Computed values

* ZnPd3 in I4/mmm: r2SCAN+SOC mean density of states in a window of roughly ±0.2 eV centred on EF 0.695 states/eV per atom, average Fermi velocity 2.934 10⁵ m/s